Computed values

NiCl2(10-14) with one added NiCl2 unit, reaction Ni* + pyridine(g) → Ni(py)* (py = pyridine) at the added Ni atom (originally bonded to 4 Cl), 1.44 nm² cell by RPBE//r2SCAN+rVV10 (remark: not checked against measurements; its electronic state is in doubt) -> ΔE of ligand uptake -0.92 eV